Formula	Case	Theory	Remark	Result
amorphous Ga-Zn oxide (Ga:Zn = 1:2)	O atom (neighbours Ga at 1.95 Å (which has 4 O), Ga at 1.95 Å (4 O), Ga at 1.97 Å (3 O), Zn at 2.20 Å (4 O); 2.59 Å from the defect) at an O vacancy (charge 0; the missing O was bonded to 2 Ga and 2 Zn; nearest metals Ga at 1.6 Å, Ga at 1.7 Å, Zn at 2.6 Å, Zn at 2.8 Å and Zn at 3.3 Å)	HSE06 ΔSCF on r2SCAN geometries	not checked against measurements; a learned potential made the glass; includes a lasting rearrangement of the glass	oxygen 1s core-level binding energy minus its mean value in the film without defects 1.14 eV
a-InGaZnO (In:Ga:Zn = 2:3:1)	O atom (neighbours Zn at 1.97 Å (which has 4 O), In at 2.10 Å (5 O), In at 2.29 Å (7 O), In at 2.34 Å (6 O); 2.83 Å from the defect) at interstitial H (charge -1; as H on metal; nearest metals Ga at 1.6 Å, In at 2.2 Å, Ga at 3.0 Å, Zn at 3.0 Å and Ga at 3.3 Å)	HSE06 ΔSCF on r2SCAN geometries	not checked against measurements; a learned potential made the glass; usually not the lowest form at this charge; includes a lasting rearrangement of the glass; without the cell's charged background, about 0.2 eV higher per unit of positive charge	oxygen 1s core-level binding energy minus its mean value in the film without defects -1.24 eV
glassy Ga₂O₃	O atom (neighbours Ga at 1.81 Å (which has 4 O), Ga at 1.81 Å (4 O); 2.89 Å from the defect) at an O vacancy (charge 0; the missing O was bonded to 3 Ga; nearest metals Ga at 1.4 Å, Ga at 1.5 Å, Ga at 2.3 Å, Ga at 3.2 Å and Ga at 3.6 Å)	r2SCAN ΔSCF	not checked against measurements; a learned potential made the glass	oxygen 1s core-level binding energy minus its mean value in the film without defects -0.80 eV
InGaZnO₄ in a low-density amorphous state at 5.53 g/cm³	O atom (neighbours Ga at 1.88 Å (which has 4 O), Zn at 1.91 Å (5 O), In at 2.06 Å (5 O); 2.45 Å from the defect) at an O vacancy holding one H (charge -1; as H on metal; the missing O was bonded to 1 In, 1 Ga and 2 Zn; nearest metals Zn at 1.9 Å, Ga at 1.9 Å, In at 2.3 Å, Zn at 2.4 Å and Ga at 3.5 Å)	LAK ΔSCF on r2SCAN geometries	not checked against measurements; a learned potential made the glass; it may ionize in a larger cell; metals trap two of the electrons, and in HSE06 such forms are almost never as stable as charge +1; without the cell's charged background, about 0.2 eV higher per unit of positive charge	oxygen 1s core-level binding energy minus its mean value in the film without defects -0.49 eV
GaN with SiO₂ films on its polar faces	O atom (bonded to 2 Si at 1.61 to 1.63 Å with an angle of 148°; 1.3 Å into the amorphous SiO2 from the interface at the N face (000-1) of GaN) in a stack	PBEsol ΔSCF on HSE06 geometries	atoms' shifts narrowly missed their lab check; one small model of the interface	O 1s binding energy shift relative to the average inside the amorphous SiO₂ -0.27 eV; initial-state (IS) term of the O 1s core-level shift (CLS) with the mean line inside the amorphous SiO₂ taken as zero 0.34 eV; final-state term of ΔE_B(O 1s) relative to the mean line inside the a-SiO₂ -0.61 eV
SiO₂ on the (0001) and (000-1) surfaces of 4H-SiC	O atom (bonded to 2 Si at 1.62 to 1.63 Å with an angle of 147°; 3.2 Å from the defect's centre; 3.8 Å into the amorphous SiO2 from the interface at the Si face (0001) of 4H-SiC) at a Si dangling bond (backed by three O) (charge 0; spin moment 1 μB; 4.6 Å into the amorphous SiO2 from the interface at the Si face (0001) of 4H-SiC) in a stack	PBEsol ΔSCF on HSE06 geometries	atoms' shifts narrowly missed their lab check; one small model of the interface; the mean of any spin-split line	O 1s CLS vs. mean BE inside defect-free a-SiO₂ -0.17 eV
clean Si(100)-p(2×2) surface with asymmetric dimers	O atom (bonded to S, and to Si of the surface) of intact adsorbed SOCl2, coverage 0.85 per nm²	r2SCAN ΔSCF on r2SCAN+rVV10 geometries	not checked against measurements; at best metastable, as a reacted form is lower; a bond of the surface opens; less sure, as electrons probably drifted into a level that the hole pulls down	O 1s core-electron binding energy shift (ΔCEBE) relative to O bound to S in an isolated SOCl₂ molecule -1.89 eV; electronic relaxation part of the oxygen 1s XPS shift, referenced to O attached to S in SOCl₂ vapour -2.45 eV
a-InGaZnO (In:Ga:Zn = 3:2:1)	O atom (of a hydroxyl; neighbours Ga at 1.85 Å (which has 4 O), Zn at 2.18 Å (5 O); H at 0.972 Å; 0.97 Å from the defect) at interstitial H (charge +1; as a hydroxyl; nearest metals Ga at 2.4 Å, Zn at 2.5 Å, Ga at 3.1 Å, In at 3.2 Å and Zn at 3.7 Å)	r2SCAN ΔSCF	a learned potential made the glass; without the cell's charged background, about 0.2 eV higher per unit of positive charge	oxygen 1s core-level binding energy minus its mean value in the film without defects 1.94 eV
wurtzite ZnO	Zn-site Ti, charge +2, atom: O with 1 Ti at 1.84 Å and 3 Zn at 2.10 Å, 1.8 Å from the defect	HSE06 ΔSCF on r2SCAN geometries	such values missed their lab check	O 1s core-level shift relative to the perfect crystal 1.74 eV
amorphous In-Ga-Zn oxide (In:Ga:Zn = 1:3:6)	O atom (neighbours Ga at 1.79 Å (which has 4 O), Zn at 1.89 Å (4 O), Zn at 1.92 Å (3 O); 2.54 Å from the defect) at interstitial H (charge -1; as H on metal; nearest metals Zn at 1.7 Å, Zn at 1.7 Å, Ga at 2.6 Å, Zn at 2.7 Å and Ga at 3.0 Å)	r2SCAN ΔSCF	not checked against measurements; a learned potential made the glass; usually not the lowest form at this charge; without the cell's charged background, about 0.2 eV higher per unit of positive charge	oxygen 1s core-level binding energy minus its mean value in the film without defects -0.20 eV
a-InGaZnO (In:Ga:Zn = 1:1:4)	O atom (neighbours Zn at 1.87 Å (which has 4 O), Zn at 1.94 Å (5 O), Zn at 2.03 Å (6 O), Ga at 2.04 Å (5 O)), defect-free, quenched sample 3	LAK ΔSCF on r2SCAN geometries	not checked against measurements; a learned potential made the glass	oxygen 1s core-level binding energy minus its mean value in the film without defects -0.41 eV
a-InGaZnO (In:Ga:Zn = 2:1:2)	O atom (of a hydroxyl; neighbours Zn at 1.94 Å (which has 4 O), Zn at 2.03 Å (4 O), In at 2.43 Å (6 O); H at 0.973 Å; 0.97 Å from the defect) at interstitial H (charge -1; as a hydroxyl; nearest metals Zn at 2.3 Å, In at 2.5 Å, Zn at 2.5 Å, In at 2.6 Å and Ga at 2.7 Å)	HSE06 ΔSCF on r2SCAN geometries	a learned potential made the glass; it may ionize in a larger cell; metals trap two of the electrons, and in HSE06 such forms are almost never as stable as charge +1; includes a lasting rearrangement of the glass; without the cell's charged background, about 0.2 eV higher per unit of positive charge	oxygen 1s core-level binding energy minus its mean value in the film without defects 0.92 eV
amorphous In-Ga oxide (In:Ga = 3:1)	O atom (neighbours In at 2.17 Å (which has 4 O), In at 2.20 Å (6 O), In at 2.21 Å (5 O), In at 2.42 Å (5 O); 2.63 Å from the defect) at an O vacancy (charge 0; the missing O was bonded to 3 In; nearest metals In at 1.8 Å, In at 2.2 Å, In at 2.3 Å, In at 2.8 Å and Ga at 3.8 Å)	r2SCAN ΔSCF	not checked against measurements; a learned potential made the glass	oxygen 1s core-level binding energy minus its mean value in the film without defects -0.03 eV
a-InGaZnO (In:Ga:Zn = 3:1:2)	O atom (neighbours Ga at 1.82 Å (which has 4 O), Zn at 1.92 Å (4 O), Zn at 1.94 Å (3 O); 3.19 Å from the defect) at interstitial H (charge -1; as H on metal; nearest metals Zn at 1.6 Å, In at 2.1 Å, Zn at 2.6 Å, Zn at 2.7 Å and Zn at 3.1 Å)	r2SCAN ΔSCF	not checked against measurements; a learned potential made the glass; usually not the lowest form at this charge; without the cell's charged background, about 0.2 eV higher per unit of positive charge	oxygen 1s core-level binding energy minus its mean value in the film without defects 0.07 eV
bixbyite In₂O₃	In-site Be, charge -1, on the In site with 6 O at 2.13 to 2.23 Å, atom: O with 3 In at 2.06 to 2.14 Å, 3.1 Å from the defect	PBEsol ΔSCF on r2SCAN geometries	such values missed their lab check	O 1s core-level shift relative to the perfect crystal -1.09 eV
amorphous Al₂O₃ with 7.2 OH groups/nm²	O atom (in C2F3O2; bonded to C; accepting 2 H bonds from O) of reacted CF3COOH (split into C2F3O2 (on Al) and H (on O)), coverage 0.90 per nm²	HSE06 ΔSCF on r2SCAN+rVV10 geometries	not checked against measurements; one small patch, and a learned potential made the glass; the surface is metastable, as it has a lower form; other products may be lower	O 1s core-electron binding energy shift (ΔCEBE) relative to O bound to C in an isolated CF₃COOH molecule -1.71 eV
O-precovered Ru(0001) (0.25 ML, hcp sites, 2×2)	O atom (bonded to Ru, and to 3 Ru of the surface; one of 2 alike) of intact adsorbed RuO4, coverage 0.99 per nm²	r2SCAN ΔSCF on r2SCAN+rVV10 geometries	not checked against measurements; partly dissociated, with a bond stretched by over 18%; at best metastable, as a reacted form is lower	O 1s binding energy shift relative to O bonded to Ru in gas-phase RuO₄ (work function of the adsorbate-free surface added) -3.82 eV; O 1s XPS shift due to initial-state effects, relative to Ru-bound O in RuO₄ vapor, after adding the work function of the surface without adsorbate -0.52 eV; O 1s core-level shift minus its initial-state part, both relative to O bonded to Ru in gas-phase RuO₄ and with the adsorbate-free surface work function added -3.30 eV
bare Mo(110)	O atom (bonded to H, and to 3 Mo of the surface) of intact adsorbed OH, coverage 0.89 per nm²	r2SCAN ΔSCF on r2SCAN+rVV10 geometries	not checked against measurements	work-function-corrected O 1s binding energy shift vs. O with 2 bonded H neighbours in H₂O vapour (Φ of the adsorbate-free surface added) -2.87 eV; initial-state (IS) shift of the O 1s core-electron binding energy from that of O attached to 2 H in gaseous H₂O, corrected by adding the adsorbate-free surface's work function 2.11 eV; O 1s binding-energy shift due to final-state effects, relative to oxygen bonded to 2 hydrogen atoms in gaseous H₂O, after adding the work function of the surface without adsorbates -4.98 eV
α-quartz SiO₂	O-site C neighboring a H interstitial defect, charge +1, atom: O with 2 Si at 1.61 to 1.64 Å, 2.6 Å from the defect	PBEsol ΔSCF on r2SCAN geometries	such values missed their lab check; less sure, as charge may have moved towards the hole	O 1s core-level shift relative to the perfect crystal 0.89 eV
layer of (001)-oriented m-HfO₂ with an amorphous SiO₂ underlayer	O atom (bonded to 1 Si at 1.71 Å and 2 Hf at 2.10 to 2.12 Å; 2.1 Å from the defect's centre; 0.5 Å into the monoclinic HfO2 from the interface) at an O vacancy (charge +2; 2.6 Å into the monoclinic HfO2 from the interface) in a stack	PBEsol ΔSCF on HSE06 geometries	atoms' shifts narrowly missed their lab check; one small model of the interface	ΔE_B(O 1s) relative to the same atom in the defect-free system 1.25 eV; initial-state component of the O 1s CLS vs. the same atom in the defect-free cell 1.36 eV; final-state relaxation contribution to the O 1s BE shift vs. the same atom with no defect -0.11 eV
a-InGaZnO (In:Ga:Zn = 5:1:6)	O atom (of a hydroxyl; neighbours Zn at 2.05 Å (which has 4 O), In at 2.10 Å (6 O), In at 2.54 Å (6 O); H at 0.971 Å; 0.97 Å from the defect) at interstitial H (charge +1; as a hydroxyl; nearest metals Zn at 2.2 Å, Zn at 2.5 Å, In at 2.6 Å, In at 2.7 Å and Ga at 2.9 Å)	LAK ΔSCF on r2SCAN geometries	a learned potential made the glass; without the cell's charged background, about 0.2 eV higher per unit of positive charge	oxygen 1s core-level binding energy minus its mean value in the film without defects 2.01 eV
amorphous gallium zinc oxide with an atomic Ga:Zn ratio of 1:1	O atom (neighbours Ga at 1.82 Å (which has 4 O), Ga at 1.83 Å (4 O), Ga at 2.19 Å (5 O); 2.4 Å from the defect) at interstitial H (charge -1; as H on metal; nearest metals Ga at 1.6 Å, Ga at 2.2 Å, Ga at 3.0 Å, Zn at 3.1 Å and Zn at 3.3 Å)	LAK ΔSCF on r2SCAN geometries	not checked against measurements; a learned potential made the glass; usually not the lowest form at this charge; without the cell's charged background, about 0.2 eV higher per unit of positive charge	oxygen 1s core-level binding energy minus its mean value in the film without defects -0.21 eV
amorphous In-Ga-Zn oxide (In:Ga:Zn = 3:1:1)	O atom (neighbours Ga at 1.86 Å (which has 5 O), Ga at 1.90 Å (4 O), In at 2.05 Å (5 O); 2.48 Å from the defect) at an O vacancy holding one H (charge +1; as H on metal; the missing O was bonded to 3 In and 1 Ga; nearest metals Ga at 1.7 Å, In at 2.3 Å, In at 2.6 Å, In at 2.7 Å and In at 3.3 Å)	r2SCAN ΔSCF	not checked against measurements; a learned potential made the glass; without the cell's charged background, about 0.2 eV higher per unit of positive charge	oxygen 1s core-level binding energy minus its mean value in the film without defects -0.03 eV
amorphous In-Ga-Zn oxide (In:Ga:Zn = 4:1:1)	O atom (neighbours Ga at 1.91 Å (which has 4 O), Zn at 2.04 Å (4 O), In at 2.14 Å (5 O), In at 2.21 Å (6 O); 3.8 Å from the defect) at an O vacancy (charge +2; the missing O was bonded to 2 In, 1 Ga and 1 Zn; nearest metals Ga at 2.3 Å, In at 2.3 Å, In at 2.5 Å, Zn at 2.7 Å and In at 3.6 Å)	LAK ΔSCF on r2SCAN geometries	not checked against measurements; a learned potential made the glass; includes a lasting rearrangement of the glass; without the cell's charged background, about 0.2 eV higher per unit of positive charge	oxygen 1s core-level binding energy minus its mean value in the film without defects 0.72 eV
pristine MgO(100)	O atom (bonded to Mo, and to Mg of the surface; O-Mo 1.72 Å, O-surface Mg 2.13 Å) of intact adsorbed MoO2Cl2, coverage 0.71 per nm²	r2SCAN ΔSCF on r2SCAN+rVV10 geometries	not checked against measurements; a bond of the surface opens; less sure, as electrons probably drifted into a level that the hole pulls down	O 1s core-electron binding energy shift (ΔCEBE) relative to O bound to Mo in an isolated MoO₂Cl₂ molecule -3.09 eV; electronic relaxation part of the oxygen 1s XPS shift, referenced to O attached to Mo in MoO₂Cl₂ vapour -1.34 eV
amorphous HfO2 between Ti3AlC(001) electrodes	O atom (bonded to 3 Hf at 1.98 to 2.27 Å; 4.3 Å into the amorphous HfO2 from the electrode's outer plane) in a stack	LAK ΔSCF on r2SCAN geometries	atoms' shifts narrowly missed their lab check; one small model of the interface; the stack's own moments are left out; the shift's zero is unsure by a few tenths of an eV	O 1s binding energy shift relative to the average in amorphous HfO₂ at 3 to 5.5 Å from the metal -0.32 eV
baddeleyite-type HfO₂	Hf-site Mg neighboring a missing O atom, charge -2, on the O site with 4 Hf at 2.14 to 2.25 Å, atom: O with 2 Hf at 1.99 to 2.07 Å and 1 Mg at 2.02 Å, 2.0 Å from the defect	PBEsol ΔSCF on r2SCAN geometries	such values missed their lab check	O 1s BE shift referenced to the same crystallographic site in the pristine host -0.90 eV; ΔE_B(O 1s) relative to the perfect-crystal O site average -1.14 eV
amorphous indium gallium oxide with an atomic In:Ga ratio of 2:1	O atom (neighbours In at 2.12 Å (which has 6 O), In at 2.16 Å (5 O), In at 2.20 Å (7 O), In at 2.27 Å (6 O)), defect-free, quenched sample 2	HSE06 ΔSCF on r2SCAN geometries	not checked against measurements; a learned potential made the glass	oxygen 1s core-level binding energy minus its mean value in the film without defects -0.69 eV
hydroxylated monoclinic ZrO2(-111), with 4.5 bridging OH per nm²	O atom (in C2F3O2; bonded to C, and to Zr of the surface; one of 2 alike) of the adsorbed product of the step OH* + CF3COOH → O2CCF3* + H2O, coverage 0.75 per nm²	PBEsol ΔSCF on r2SCAN+rVV10 geometries	not checked against measurements; the product may have lower forms	O 1s core-electron binding energy shift (ΔCEBE) relative to O bound to C in an isolated CF₃COOH molecule -2.36 eV
non-crystalline Al₂O₃ layer over a non-crystalline InGa₃Zn₂O₈ underlayer	O atom (bonded to 2 Ga at 1.88 to 2.13 Å, 1 Al at 1.94 Å and 1 In at 2.42 Å; 2.8 Å from the defect's centre; 0.2 Å into the amorphous InGa3Zn2O8 from the interface) at an O vacancy with added Cl (charge +1; 0.8 Å into the amorphous InGa3Zn2O8 from the interface) in a stack	HSE06 ΔSCF	atoms' shifts narrowly missed their lab check; one small model of the interface	O 1s CLS vs. mean BE inside defect-free a-InGa₃Zn₂O₈ 0.88 eV
a-InGaZnO (In:Ga:Zn = 1:4:1)	O atom (neighbours Ga at 1.81 Å (which has 4 O), Ga at 1.90 Å (3 O), Ga at 2.04 Å (5 O); 2.89 Å from the defect) at an O vacancy (charge 0; the missing O was bonded to 1 In and 2 Ga; nearest metals Ga at 1.3 Å, Ga at 1.6 Å, In at 2.2 Å, In at 3.4 Å and Ga at 3.4 Å)	HSE06 ΔSCF on r2SCAN geometries	not checked against measurements; a learned potential made the glass	oxygen 1s core-level binding energy minus its mean value in the film without defects -0.06 eV
sandwich of non-crystalline Al₂O₃ between TiN(001) slabs (oxygen content raised by 5.2 atoms per nm²)	O atom (bonded to 2 Al at 1.80 to 1.82 Å and 1 Ti at 1.91 Å; 2.5 Å from the defect's centre; 1.8 Å into the amorphous Al2O3 from the electrode's outer plane) at an O vacancy (1.9 Å into the amorphous Al2O3 from the electrode's outer plane) in a stack	PBEsol ΔSCF on r2SCAN geometries	atoms' shifts narrowly missed their lab check; one small model of the interface; the stack has a lower, rebuilt form; the shift's zero is unsure by a few tenths of an eV	O 1s BE shift (reference: mean peak position in defect-free amorphous Al₂O₃, 3–5.5 Å from the metal) -0.24 eV; frozen-orbital (initial-state) contribution to the O 1s BE shift relative to the mean line of defect-free amorphous Al₂O₃ at 3–5.5 Å from the metal 0.57 eV; final-state contribution to the O 1s core-level shift relative to the average line 3 to 5.5 Å from the metal in defect-free amorphous Al₂O₃ -0.81 eV